Ac2Ir5B4 in Fmmm
functional: DFT-r2SCAN
boron 2p occupation number per atom: 2.5
occupied B 2p band centre relative to EF: -4.96 eV

Ni2 Pd1 Zn8 in C2/m, monoclinic
functional: DFT-r2SCAN
principal EFG component Vzz at the Ni site: 1.21 ×10²¹ V/m²
Ni quadrupolar asymmetry parameter ηQ: 0.93
magnitude of CQ(Ni): 4.76 MHz
maximum nickel nuclear quadrupole resonance (NQR) frequency: 2.70 MHz
principal EFG component Vzz at the Pd site: -2.16 ×10²¹ V/m²
Pd quadrupolar asymmetry parameter ηQ: 0.31

Ca2 Ga3 Pt4 Ti1 in P-4m2, tetragonal
functional: DFT-r2SCAN
principal EFG component Vzz at the Ca site: 1.07 ×10²¹ V/m²
Ca quadrupolar asymmetry parameter ηQ: 0.15
magnitude of CQ(Ca): 1.06 MHz
maximum calcium nuclear quadrupole resonance (NQR) frequency: 0.226 MHz
principal EFG component Vzz at the Ti site: 1.13 ×10²¹ V/m²
Ti quadrupolar asymmetry parameter ηQ: 0.00

Au3 Ho1 in Pmmn, orthorhombic
functional: DFT-r2SCAN
elastic shear modulus: 31.6 GPa
Young's modulus of elasticity: 87.1 GPa
Poisson's ratio ν: 0.38
volumetric mass density: 16.1 g/cm³
K: 116 GPa
universal anisotropy: 0.71

Ba1 Ge2 Y1 Zn2 in P-3m1, trigonal
functional: DFT-r2SCAN
magnitude of CQ(Ge): 7.54 MHz
maximum germanium nuclear quadrupole resonance (NQR) frequency: 1.26 MHz

Ag1 Cu1 Zn5 in P4/mmm, tetragonal
functional: DFT-r2SCAN
density of electronic states at εF: 0.27 per eV per atom

Cu1 Na2 O2 in Immm, orthorhombic
functional: DFT-r2SCAN
average electron effective mass: 1.80 mₑ

CaZnGe2O6 in C2/c
functional: DFT-r2SCAN
bulk modulus K: 82 GPa